First-principles data

Q: What does PET-OMat-S (machine-learned potential) give for rhombohedral Ta₃Fe₇CoSn in R3m?
A: The stiffness matrix element C44 is 62.85 GPa, the highest zone-center phonon frequency of the computed cell is 354.9 cm^-1, the mixing enthalpy with respect to R3m Ta₃Fe₈Sn and R3m Ta₃Co₈Sn is 4.055 meV per atom, the polycrystalline Poisson's ratio ν (Hill average) is 0.280, the vL (polycrystal) is 4.453 km/s and the vt (polycrystal) is 2.461 km/s.

Q: What does PET-OMat-S (machine-learned potential) give for trigonal AgAuCuSn in P3m1?
A: The average volume per atom is 20.3 Å3/atom.

Task: estimate the BEEF-vdW result for rhombohedral Rh₃Cu(11-20) surface in R-3m (slab thickness = 6.7 Å).
Answer: E_vac − EF 4.79 eV

Q: What does HSE06 give for triclinic Sc₄VFe₃O₁₂ in P-1 (remark: doubtful: it includes the strain energy of another functional's geometry)?
A: The formation energy per atom is -2.77 eV atom⁻¹.